| Formula | Space group | Method | Result |
|---|---|---|---|
| monoclinic BaBiO3 | C2/m | HSE06 | computed smallest direct band-gap energy Eg,dir 1.77 eV |
| CaB4O7 | P4_12_12 | HSE06 | computed smallest direct band-gap energy Eg,dir 8.83 eV; D_calc 3.35 g/cm3 |